clean Ge(111) 2×2 surface with Ge adatoms, reaction GeH3SiH3(g) → GeH2SiH3* + H* (dissociative adsorption; GeH2SiH3 goes to the Ge rest atom and H to the Ge adatom) at an adatom and the nearest rest atom (bare Ge and bare Ge), cell cross-section 1.66 nm² parallel to the surface
functional: r2SCAN+rVV10
ZPE correction to the activation barrier, relative to the adsorbed state: -0.06 eV
ΔZPE of the transition state relative to the separated reactants: -0.06 eV
zero-point vibrational energy (ZPVE) correction to the adsorption energy of the reactant before it reacts: 0.01 eV
ZPE(product) − ZPE(separated reactants): 0.01 eV

Si(111):Br (1 Br per top Si), etch step (*Si)3SiBr + H2O(g) → (*Si)3Si(OH) + HBr(g) (H2O replacing Br), computational cell spanning 1.15 nm² in the surface plane
functional: r2SCAN+rVV10
zero-point energy correction to the barrier relative to the adsorbed reactant: 0.00 eV
ZPE(TS) − ZPE(separated reactants): 0.03 eV
zero-point vibrational energy (ZPVE) correction to the pre-reaction adsorption energy: 0.03 eV
ZPE correction to the reaction energy (separated reactants → separated products): -0.07 eV